* VWN<sub>2</sub> (space group No. 187), (11-20) surface plane, 8.5 Å thin film: PET-MAD-S 1.6 (machine-learned potential) surface energy 2.85 J m-2
* anatase-type ZrO<sub>2</sub>, (1 1 0) surface plane, 4.3 Å thin film: rigid-ion Morse (force field) surface energy 2.71 J m-2 [observed: ZrO2 (monoclinic, P21/c): mean surface energy = 2.9 J/m² (surface enthalpy, hydrated surface, averaged over facets, calorimetry on nanoparticles)]
* chalcopyrite ZnGeP<sub>2</sub>, (1 1 0) surface plane, 5.8 Å thin film: PBE+D3 (remark: doubtful: it includes the strain energy of another functional's geometry) surface energy 1.04 J m-2
* GaAl<sub>2</sub>As<sub>3</sub> (space group No. 156), (11-20) surface plane, 10.1 Å thin film: GGA-PBE (remark: doubtful: it includes the strain energy of another functional's geometry) surface energy 0.71 J m-2
* D019 Ti<sub>3</sub>In, (0001) surface plane, 4.7 Å thin film: GGA-PBEsol surface energy 1.81 J m-2
* Cu<sub>3</sub>Ni (space group No. 221), (1 1 1) surface plane, 8.2 Å thin film: r²SCAN (remark: doubtful: it includes the strain energy of another functional's geometry) surface energy 1.72 J m-2
* Sn<sub>2</sub>GeSeTe<sub>2</sub> (space group No. 156), (11-20) surface plane, 8.5 Å thin film: PET-OMAD-S (machine-learned potential) surface energy 0.28 J m-2
* HfTi (space group C2), (100) surface, 14.4 Å film: PET-OMat-S (machine-learned potential) surface energy 1.82 J m-2
* NaNO2 (space group Imm2), (100) surface, 8.9 Å film: GGA-PBE (remark: doubtful: it includes the strain energy of another functional's geometry) surface energy 0.15 J m-2
* Ru<sub>3</sub>Ga (space group No. 139), (1 0 0) surface plane, 3.7 Å thin film: r²SCAN surface energy 2.25 J m-2
* delta′-Ti<sub>2</sub>N (space group No. 141), (1 1 0) surface plane, 4.4 Å thin film: vdW-DF-cx (remark: doubtful: it includes the strain energy of another functional's geometry) surface energy 3.07 J m-2
* MgZnO2 (space group Pmmn), (100) surface, 7.6 Å film: rigid-ion Morse (force field) surface energy 1.98 J m-2